Task: estimate the r²SCAN+SOC result for the (101̄0) facet of Hf₂VN₃ (space group P3̄m1) (10.8 Å film) (remark: doubtful).
Answer: calculated band gap 0.00 eV

Q: What does HSE06 hybrid DFT give for a (0001)-oriented slab of Y₃Co₂ (about 12 Å thick, with La for the outermost Y)?
A: The calculated band gap is 0.00 eV.

Task: estimate the r2SCAN meta-GGA result for ZrNi6Sb (space group P4/mmm).
Answer: calculated band gap 0.00 eV

Q: What does r²SCAN+D3(BJ) give for a nanosheet of NbSnS₄ (space group C2/m) (1 layer)?
A: The calculated band gap is 0.00 eV.